Calculated properties

Formula & System & Method & net Hirshfeld charge on the Cu atom [e] & Hirshfeld charge on the N,N'-dimethyl-2,4-pentanediiminato ligand [e] & Summed Hirshfeld atomic charges of the aqua ligand [e] \\
\hline
gaseous Cu(nacnac)(OH2) & name: aqua(N,N'-dimethyl-2,4-pentanediiminato)copper & ωB97X-D3(BJ) & 0.28 & -0.41 & 0.14 \\